DFT results

GGA-PBEsol predicts that Ga3AlO6 [Cm] (+1% uniaxial strain along [010]) has an energy difference ΔE with respect to the unstrained lattice of 0.800 meV/atom and a σ (uniaxial, tension positive) of 2.751 GPa.

PET-MAD-S 1.6 (machine-learned potential) gives Ge3Ni4Si [No. 6] (ε_biax = -1% in the (001) plane) an energy difference ΔE with respect to the unstrained lattice of 1.729 meV/atom and an average in-plane normal stress (+ tensile, − compressive) of -2.159 GPa.

PET-MAD-S 1.6+D3(BJ) (machine-learned potential) gives TiS3 [P21/m] (+1.5% biaxial strain in the (001) plane, other dimensions held) an energy difference ΔE with respect to the unstrained lattice of 3.772 meV/atom and an average in-plane normal stress (+ tensile, − compressive) of 2.119 GPa.

optB88-vdW gives Li3PS4 [No. 121] (uniaxial strain ε = +2% along [110]) an energy difference ΔE with respect to the unstrained lattice of 0.687 meV/atom and a σ (uniaxial, tension positive) of 0.549 GPa.

MACE-MPA-0 (machine-learned potential) gives NbO6Pb2Sc [No. 38] (biaxially strained by -4.5% in the (100) plane, cell otherwise fixed) an energy difference ΔE with respect to the unstrained lattice of 44.65 meV/atom and an average in-plane normal stress (+ tensile, − compressive) of -12.91 GPa.

PET-MAD-S 1.6 (machine-learned potential) gives Y2PCl3 [P4/mmm] (-4.5% biaxial strain in the (100) plane) an energy difference ΔE with respect to the unstrained lattice of 66.31 meV/atom and an average in-plane normal stress (+ tensile, − compressive) of -9.761 GPa.

MACE-MPA-0 (machine-learned potential) predicts that HfO8Ti2Zr [No. 44] (ε_biax = +0.8% in the (001) plane) has an energy difference ΔE with respect to the unstrained lattice of 1.456 meV/atom and an average in-plane normal stress (+ tensile, − compressive) of 2.426 GPa.

SevenNet-0 (machine-learned potential) predicts that O3Pr2 [No. 164] (uniaxial strain ε = -1% along [0001]) has an energy difference ΔE with respect to the unstrained lattice of 0.432 meV/atom and a σ (uniaxial, tension positive) of -0.885 GPa.

PET-OMAD-S (machine-learned potential) gives Ge3O8Sn [No. 71] (uniaxial strain ε = -2.4% along [010]) an energy difference ΔE with respect to the unstrained lattice of 7.004 meV/atom and a σ (uniaxial, tension positive) of -9.379 GPa.

PBE+D3(BJ) gives As2I2MoTa [No. 8] (uniaxial strain ε = -2% along [010]) an energy difference ΔE with respect to the unstrained lattice of 4.181 meV/atom and a σ (uniaxial, tension positive) of -2.961 GPa.

GGA-PBEsol gives OPYZn [No. 166] (ε_biax = +0.8% in the (10-10) plane) an energy difference ΔE with respect to the unstrained lattice of 1.259 meV/atom and an average in-plane normal stress (+ tensile, − compressive) of 1.634 GPa.

GGA-PBEsol predicts that AlCs2GaS4 [No. 5] (ε_biax = +1.2% in the (001) plane) has an energy difference ΔE with respect to the unstrained lattice of 0.389 meV/atom and an average in-plane normal stress (+ tensile, − compressive) of 0.328 GPa.